At the LAK level, rhombohedral GeSi5C2 (space group R3m, No. 160) (remark: doubtful: it includes the strain energy of another functional's geometry) shows an energy of formation of 0.44 eV/atom.
As measured, BaCl2 (Pnma) has a bulk modulus of 47.2 GPa. At the PBE+D3(BJ) level, hexagonal BaCl2 (space group P-62m, No. 189) shows a bulk modulus of 36 GPa.
According to PET-OMat-S (machine-learned potential), orthorhombic RuNbO4 (space group Cmmm, No. 65) has a bulk modulus of 214 GPa.
At the PBE level, CsPbF3 (space group I4/mcm) shows a computed band gap of 3.04 eV.